Calculations on Li₂CaGeO₄ (lithium calcium germanate) (space group I4̄2m) with HSEsol yield a ΔH_f of -2.39 eV/atom.